DFT results

amorphous In-Ga-Zn oxide (In:Ga:Zn = 4:1:1), O atom (of a hydroxyl; neighbours In at 2.15 Å (which has 6 O), In at 2.16 Å (5 O); H at 0.978 Å; 0.98 Å from the defect) at interstitial H (charge -1; as a hydroxyl; nearest metals In at 2.6 Å, In at 2.7 Å, In at 2.8 Å, Zn at 3.2 Å and In at 3.2 Å) | DFT-r2SCAN (remark: such values missed their lab check; a learned potential made the glass; it may ionize in a larger cell; metals trap two of the electrons, and in HSE06 such forms are almost never as stable as charge +1) | ¹⁷O quadrupolar coupling constant C_Q -6.25 MHz | η (EFG) 0.73